Simulation summary

Compound; Symmetry; System; Theory; Remark; Surface energy [J/m2]
(0001) Rh2Pd3 surface; R-3m, rhombohedral; 11.1-Å-thick slab; mBEEF; doubtful: it includes the strain energy of another functional's geometry; 2.45
(010) Cu2HgGeS3Se surface; Cm, monoclinic; 11.7-Å-thick slab; r²SCAN; -; 0.51
ScTlGeBr6; P312; (11-20) surface, 10.5 Å film; HISS+SOC; doubtful: it includes the strain energy of another functional's geometry; 0.13
CuIrS2; C2/m; (100) surface, 11.7 Å film; PET-OMAD-S (machine-learned potential); -; 0.95
(11-20) lead hafnate surface; R-3, rhombohedral; 5.6-Å-thick slab; GGA-PBEsol; -; 0.83
(110) ordered ScIn0.8Ga0.2 surface; P4/mmm, tetragonal; 9.0-Å-thick slab; DFT-LDA; doubtful: it includes the strain energy of another functional's geometry; 1.31
(001) BaPt4Si4 surface; I4/m, tetragonal; 6.9-Å-thick slab; MS0; doubtful: it includes the strain energy of another functional's geometry; 1.20
(010) CaLaNiCu surface; Amm2, orthorhombic; 3.9-Å-thick slab; HSEsol; doubtful: it includes the strain energy of another functional's geometry; 0.91
(100) Ta5Pt surface; C2/m, monoclinic; 4.8-Å-thick slab; GGA-PBEsol; -; 3.48
(100) Au3InGaSb surface; P21/m, monoclinic; 7.7-Å-thick slab; DFT-LDA; doubtful: it includes the strain energy of another functional's geometry; 0.89
CaCdPH; P63mc; (11-20) surface, 10.5 Å film; GGA-PBEsol; -; 0.77
(110) AgAl surface; P4/mmm, tetragonal; 10.1-Å-thick slab; HSE; doubtful: it includes the strain energy of another functional's geometry; 0.88
(11-20) Ti2Cr2CN3 surface; R-3m, rhombohedral; 7.4-Å-thick slab; r²SCAN; doubtful: it includes the strain energy of another functional's geometry; 2.87
In4GaP4As; Imm2; (100) surface, 4.1 Å film; GGA-PBEsol; -; 0.56
(110) IrPtSi surface; F-43m, cubic; 9.9-Å-thick slab; GGA-PBEsol; -; 2.31
(100) ZrPd2Cu surface; Pmmn, orthorhombic; 9.1-Å-thick slab; r²SCAN; -; 1.68